## Ge-substituted Pca2₁ Hf$_{0.75}$Zr$_{0.25}$O$_2$, 6.25% of cation sites, stress-free, one quasi-random Hf23Zr7Ge2O64 cell
HSE06 hybrid DFT results
remark: not checked against measurements; uncertain, as one strain is very soft
Hill-averaged bulk modulus: 175 GPa
isotropic aggregate shear modulus, (G$_V$ + G$_R$)/2: 91 GPa

## Ga-V co-doped m-HfO$_2$ (P21/c), 9.38 cat% Ga and 9.38 cat% V, stress-free, one quasi-random Hf26Ga3V3O64 cell
r²SCAN+rVV10 results
remark: not checked against measurements
Hill-averaged bulk modulus: 202 GPa
isotropic aggregate shear modulus, (G$_V$ + G$_R$)/2: 85 GPa

## polar Pca2₁ phase of ZrO$_2$ with 6.25 cat.% Zn and 6.25 cat.% W, stress-free, one quasi-random Zr28Zn2W2O64 cell
r2SCAN meta-GGA results
remark: not checked against measurements
Hill-averaged bulk modulus: 167 GPa
isotropic aggregate shear modulus, (G$_V$ + G$_R$)/2: 91 GPa

## Y-V co-doped m-HfO$_2$ (P21/c), 6.25 cat% Y and 6.25 cat% V, stress-free, one quasi-random Hf28Y2V2O64 cell
r²SCAN+rVV10 results
remark: not checked against measurements
Hill-averaged bulk modulus: 182 GPa
isotropic aggregate shear modulus, (G$_V$ + G$_R$)/2: 88 GPa

## polar Pca2₁ phase of Hf$_{0.5}$Zr$_{0.5}$O$_2$ with 12.5 cat.% Sc and 6.25 cat.% Mo, stress-free, one quasi-random Hf13Zr13Sc4Mo2O64 cell
DFT (PBEsol) results
remark: not checked against measurements
Hill-averaged bulk modulus: 183 GPa
isotropic aggregate shear modulus, (G$_V$ + G$_R$)/2: 96 GPa

## P42/nmc-phase HfO$_2$ whose cation sites are 3.12% Al and whose anion sites are 1.56% H, stress-free, one quasi-random Hf31AlO63H cell
r²SCAN+rVV10 results
remark: not checked against measurements; the tetragonal cell is distorted, and is tetragonal only on average
Hill-averaged bulk modulus: 203 GPa
isotropic aggregate shear modulus, (G$_V$ + G$_R$)/2: 70 GPa

## polar orthorhombic (Pca21) Hf$_{0.25}$Zr$_{0.75}$O$_2$ with Ga on 6.25% of the cation sites and compensating vacancies on 1.56% of the O sites, stress-free, one quasi-random Zr23Hf7Ga2O63 cell
DFT-LDA results
remark: not checked against measurements
Hill-averaged bulk modulus: 216 GPa
isotropic aggregate shear modulus, (G$_V$ + G$_R$)/2: 94 GPa

## P21/c monoclinic phase of Hf$_{0.25}$Zr$_{0.75}$O$_2$ with Ga dopants at 12.5% of cation sites and charge-neutralizing O vacancies at 3.12% of sites, stress-free, one quasi-random Zr21Hf7Ga4O62 cell
r²SCAN+rVV10 results
remark: not checked against measurements
Hill-averaged bulk modulus: 200 GPa
isotropic aggregate shear modulus, (G$_V$ + G$_R$)/2: 87 GPa

## polar orthorhombic Pca2_1 phase of ZrO$_2$ with 12.5% of its cations replaced by Al clustered on neighbouring sites and 3.12% of its O sites vacant for charge compensation, stress-free, Zr28Al4O62 cell
r2SCAN meta-GGA results
remark: not checked against measurements; uncertain, as one strain is very soft
Hill-averaged bulk modulus: 161 GPa
isotropic aggregate shear modulus, (G$_V$ + G$_R$)/2: 72 GPa

## polar Pca2₁ Hf$_{0.5}$Zr$_{0.5}$O$_2$ with cation-site Y and anion-site F fractions of 12.5% and 6.25% respectively, stress-free, one quasi-random Hf14Zr14Y4O60F4 cell
DFT (PBEsol) results
remark: not checked against measurements
Hill-averaged bulk modulus: 202 GPa
isotropic aggregate shear modulus, (G$_V$ + G$_R$)/2: 98 GPa

## Ti-substituted Pca2₁ Hf$_{0.25}$Zr$_{0.75}$O$_2$, 6.25% of cation sites, stress-free, one quasi-random Zr23Hf7Ti2O64 cell
DFT (PBEsol) results
remark: not checked against measurements
Hill-averaged bulk modulus: 191 GPa
isotropic aggregate shear modulus, (G$_V$ + G$_R$)/2: 101 GPa

## tetragonal (P42/nmc) ZrO2 with V on 3.12% of the cation sites and N on 1.56% of the anion sites, stress-free, one quasi-random Zr31VO63N cell
r²SCAN+rVV10 results
remark: not checked against measurements
Hill-averaged bulk modulus: 191 GPa
isotropic aggregate shear modulus, (G$_V$ + G$_R$)/2: 68 GPa

## polar orthorhombic (Pca21) ZrO2 with Pr on 12.5% of the cation sites and compensating vacancies on 3.12% of the O sites, stress-free, one quasi-random Zr28Pr4O62 cell
DFT (PBEsol) results
remark: not checked against measurements; the polar phase is strongly distorted
Hill-averaged bulk modulus: 190 GPa
isotropic aggregate shear modulus, (G$_V$ + G$_R$)/2: 80 GPa

## polar orthorhombic Hf$_{0.5}$Zr$_{0.5}$O$_2$ (No. 29) with 1.56% of the anions replaced by C and 1.56% of the O sites vacant to balance charge, stress-free, one quasi-random Hf16Zr16CO62 cell
r2SCAN meta-GGA results
remark: not checked against measurements
Hill-averaged bulk modulus: 215 GPa
isotropic aggregate shear modulus, (G$_V$ + G$_R$)/2: 104 GPa

## polar Pca2₁ phase of Hf$_{0.5}$Zr$_{0.5}$O$_2$ with 3.12 cat.% Ca and 6.25 cat.% Ta, stress-free, one quasi-random Zr15Hf14Ta2CaO64 cell
HSE06 hybrid DFT results
remark: not checked against measurements
Hill-averaged bulk modulus: 208 GPa
isotropic aggregate shear modulus, (G$_V$ + G$_R$)/2: 111 GPa

## polar orthorhombic (Pca21) HfO2 with Ca on 3.12% of the cation sites and W on 3.12% of the cation sites, stress-free, one quasi-random Hf30CaWO64 cell
r2SCAN meta-GGA results
remark: not checked against measurements
Hill-averaged bulk modulus: 204 GPa
isotropic aggregate shear modulus, (G$_V$ + G$_R$)/2: 111 GPa